tetragonal Ti₈Pd₃Ag [#123]; r2SCAN meta-GGA; bare intraband plasma frequency ħω_p: 3.82 eV; smallest eigenvalue of the unscreened plasma frequency tensor: 2.76 eV; lowest plasmon excitation energy: 10.99 eV; −ε′/ε″ (633 nm): 0.21; absorptance averaged over the solar spectrum in the opaque limit: 39 %; daylight transmission at 10 nm thickness: 18 %
monoclinic Cs₂Y₂PaSe₆ [#12]; r2SCAN+rVV10; site-projected magnetic moment of Pa: 0.97 μB
monoclinic double perovskite La₂MgHfO₆; r2SCAN meta-GGA; elastic constant C44: 99.0 GPa; elastic constant C55: 87.4 GPa; elastic constant C66: 73.7 GPa; elastic constant C15: 2.6 GPa; elastic constant C25: 1.7 GPa; elastic constant C35: -6.1 GPa
Hf2CoAl8 [P4/mmm]; r2SCAN meta-GGA; Fermi-level density of states g(E_F) in the presence of SOC: 0.29 per eV per atom; cohesive energy E_c including the spin-orbit interaction: 4.56 eV per atom
tetragonal TlVCl₄ [#141]; r2SCAN+U+rVV10; average Bader charge of Tl: 0.80 e; average Bader charge of V: 1.74 e; average Bader charge of Cl: -0.64 e
tetragonal Ca₂Zn₄SnGe₃ [#115]; r2SCAN meta-GGA; ω_p: 4.29 eV; √⟨v_F²⟩: 9.39 ×10⁵ m/s; bulk resistivity × electron mean free path: 27.9 ×10⁻¹⁶ Ω m²; ω_p,min: 1.28 eV; largest principal plasma frequency: 5.18 eV; ρ × λ (best axis): 19.7 ×10⁻¹⁶ Ω m²
KCo5S8 [C2/m]; r2SCAN meta-GGA; elastic constant C46: 11.9 GPa
tetragonal C₁₀H₆Cl₆HgN₂ [#117]; r2SCAN+rVV10; electron density-of-states effective mass: 2.0 m_e; effective conduction band density of states (300 K): 7e+19 cm^-3; splitting between the lowest and second-lowest conduction bands: 0.03 eV; hole eff. mass: 4.8 m_e; valence-band density-of-states effective mass: 8.7 m_e; VB effective density of states at 300 K: 6.4e+20 cm^-3
monoclinic RbCoNpSe₃ [#11]; r2SCAN+rVV10; formation enthalpy: -1.27 eV per atom
tetragonal RbAg₂AsO₄ [#121]; r2SCAN meta-GGA; As 4p PDOS per atom integrated over occupied states: 1.2; barycentre of the filled part of the As 4p band referenced to the valence band edge E_v: -5.70 eV; O 2p PDOS per atom integrated over occupied states: 5.1; barycentre of the filled part of the O 2p band referenced to the valence band edge E_v: -3.56 eV
orthorhombic SrPtAu₂In [#44]; r2SCAN meta-GGA; ω_p: 5.14 eV; √⟨v_F²⟩: 7.61 ×10⁵ m/s; bulk resistivity × electron mean free path: 15.0 ×10⁻¹⁶ Ω m²; ω_p,min: 4.84 eV; largest principal plasma frequency: 5.52 eV; ρ × λ (best axis): 12.7 ×10⁻¹⁶ Ω m²
HfRhPdCu [F-43m]; r2SCAN meta-GGA; colour parameter L*: 75; CIELAB a* (+ red, − green): 3; CIE b*: 0.00; metric chroma C*_ab: 3
Ni10Ga6B [P-31m]; r2SCAN meta-GGA; imaginary part of the dielectric constant due to interband transitions at 0.5 eV: 47; imaginary part of the dielectric constant due to interband transitions at 0.75 eV: 28; imaginary part of the dielectric constant due to interband transitions at 1 eV: 33; imaginary part of the dielectric constant due to interband transitions at 1.25 eV: 30; imaginary part of the dielectric constant due to interband transitions at 1.5 eV: 23; imaginary part of the dielectric constant due to interband transitions at 2 eV: 15
tetragonal Ca₂FeNi₃Ge₄ [#115]; r2SCAN meta-GGA; average Bader charge of Ca: 1.39 e; average Bader charge of Fe: 0.20 e; average Bader charge of Ni: -0.46 e; average Bader charge of Ge: -0.40 e
orthorhombic YInS₃ [#40]; r2SCAN+rVV10; electron effective mass along a: 0.32 m_e; effective mass of electrons along the crystallographic c axis: 0.67 m_e; electron mass parallel to the b-axis: 8.1 m_e
tetragonal Pu₂TcAu [#123]; r2SCAN meta-GGA; site-projected magnetic moment of Pu: 4.97 μB; site-projected magnetic moment of Tc: -1.29 μB; site-projected magnetic moment of Au: 0.07 μB
triclinic C₂H₁₀CeCl₃O₃ [#2]; r2SCAN+rVV10; spontaneous magnetization: 0.053 T
orthorhombic CuInTiS₃ [#63]; r2SCAN meta-GGA; Cu 3d PDOS per atom integrated over occupied states: 9.6; band center ε_3d − E_F of occupied Cu states: -3.09 eV; In 5s PDOS per atom integrated over occupied states: 1.7; band center ε_5s − E_F of occupied In states: -3.50 eV; In 5p PDOS per atom integrated over occupied states: 1.0; Ti 3d PDOS per atom integrated over occupied states: 2.7
Nb14IrGa [Cmmm]; r2SCAN meta-GGA; principal EFG component V_zz at the Ga site: 6.59 ×10²¹ V/m²; Ga-site field-gradient asymmetry parameter: 0.18; Ga quadrupolar coupling magnitude: 27.2 MHz; highest-frequency Ga NQR line: 13.7 MHz
RbAc2AlS5 [I4/mcm]; r2SCAN+rVV10; shortest Al–S distance: 2.23 angstrom; shortest Ac–S distance: 2.95 angstrom; shortest Rb–S distance: 3.40 angstrom
monoclinic SrPdZrS₃ [#11]; r2SCAN meta-GGA; Zr quadrupolar coupling magnitude: 23.4 MHz; highest-frequency Zr NQR line: 6.45 MHz
monoclinic La₃Cu₄In₂ [#12]; r2SCAN meta-GGA; first-neighbor distance r(Cu–Cu): 2.57 angstrom; shortest Cu–In distance: 2.64 angstrom; shortest La–Cu distance: 3.00 angstrom
monoclinic NaCuCdSe₂ [#13]; r2SCAN meta-GGA; electron band mass: 0.33 m_e
monoclinic Tl₂Sb₂OF₁₀ [#13]; r2SCAN meta-GGA; formation energy relative to the convex hull: 0.0 meV atom⁻¹; cohesion energy: 3.76 eV per atom; density ρ: 5.89 g/cm³; formation energy per atom including spin-orbit coupling: -2.333 eV per atom
MgHf2Co3 [P4/mmm]; r2SCAN meta-GGA (remark: metallic, and in good metals electrons carry most of the heat); B/G: 1.58; v_l: 4.54 km/s; sound velocity v_T (shear mode): 2.66 km/s; Debye sound velocity v_D: 2.95 km/s; Debye temperature: 353 K; theoretical minimum κ_L: 0.89 W/m·K
orthorhombic Y₄Zn₅Si₆ [#36]; r2SCAN meta-GGA; 4d-projected local density of states at the Fermi level per eV per yttrium atom: 0.12; 3d-projected local density of states at the Fermi level per eV per zinc atom: 0.005; 3p-projected local density of states at the Fermi level per eV per silicon atom: 0.093
C30H30O6S2 [C2]; r2SCAN+rVV10 shifted to the HSE06 gap; index of refraction at 589 nm for light polarized 21° from the c-axis: 1.73; n (E ∥ b, λ = 589 nm): 1.83; index of refraction at 589 nm along a principal axis tilted 44° from a: 1.88
tetragonal FeNi₆Cu [#123]; r2SCAN meta-GGA; V/N: 10.8 Å^3/atom
monoclinic Rb₅SbO₅ [#5]; HSE06 hybrid DFT; theoretical E_g: 2.75 eV
monoclinic Hf₂Ta₄C₃P₃ [#15]; r2SCAN meta-GGA; N(E_F): 0.23 per eV per atom
monoclinic K₃DyY₂O₆ [#12]; r2SCAN shifted to the HSE06 gap; long-wavelength limit of the optical refractive index n_∞: 1.80; optical dielectric constant: 3.23; index of refraction at 589 nm: 1.82; optical anisotropy Δn in the long-wavelength limit: 0.068; birefringence at a wavelength of 589 nm: 0.073; Abbe's number: 43
triclinic MgMnF₅ [#2]; r2SCAN+U; electron density-of-states effective mass: 3.1 m_e; effective conduction band density of states (300 K): 1.4e+20 cm^-3; energy separation to the next conduction band of the same spin: 2.61 eV; energy offset to the CBM of the other spin channel: 0.59 eV; hole eff. mass: 8.9 m_e; valence-band density-of-states effective mass: 5.7 m_e